First-principles data

Compound	Symmetry	Case	Theory	Result
tetragonal Rh3Ir(100) surface	I4/mmm, no. 139	7.6 Å thick film	DFT (LDA)	work function 5.60 eV
monoclinic Ga2ZnSr2	C2/m, no. 12	-	DFT-PBEsol	lowest optical phonon at the zone centre (negative if imaginary) 57.58 cm⁻¹